{"formula": "AlCr2V3O12", "sg": "C2/m, No. 12", "xc": "r2SCAN+U", "density ρ [g/cm^3]": 3.96, "E_compound − E_competing phases [meV per atom]": 26}
{"formula": "Mn3GeO8", "sg": "C2/m, No. 12", "xc": "HSE06", "V/N [Å^3/atom]": 9.2}
{"formula": "Fe2WO5", "sg": "Cc, No. 9", "xc": "r2SCAN+U", "density ρ [g/cm^3]": 6.78, "E_compound − E_competing phases [meV per atom]": 53}
{"formula": "Hf2SnB2", "sg": "R-3m, No. 166", "xc": "rev-vdW-DF2", "enthalpy of formation [eV/atom]": -0.72}
{"formula": "AlSb", "sg": "F-43m", "case": "temperature: 300, bands: hse06, carriers: electrons, doping: 19", "xc": "r2SCAN's bands fitted to HSE06's (with spin-orbit coupling)", "band-gap energy of the bands employed, from HSE06 with spin-orbit coupling (SOC) [eV]": 1.54}
{"formula": "chalcopyrite CuFeSe2", "xc": "r2SCAN", "incompressibility [GPa]": 70}
{"formula": "BiSbO2S(100) slab", "sg": "Cmc2_1, No. 36", "xc": "r2SCAN", "surface energy per unit area [J m-2]": 0.28}
{"formula": "MnFe2TiO6", "sg": "R3, No. 146", "xc": "r2SCANh", "enthalpy of formation [eV/atom]": -2.33}